When a surface W atom (bonded to 10 W, and to Si of the adsorbate; level with the adsorbate-free surface's top heavy atom) beside reacted SiH2 (split into Si (on W) and 2 × H (on W)) on clean W(110) (coverage 0.88 per nm²) is calculated with r2SCAN ΔSCF on r2SCAN+rVV10 geometries (remark: its lab check passed, but had no case like this; other products may be lower), the core-level W 4f7/2 binding energy (from the Fermi level, calibrated to one measured line) is 31.05 eV, the core-level W 4f7/2 binding-energy shift (relative to the substrate's own line) is -0.34 eV, the initial-state part of the W 4f7/2 shift (relative to the substrate's own line) is -0.28 eV and the final-state (screening) part of the W 4f7/2 shift (relative to the substrate's own line) is -0.06 eV.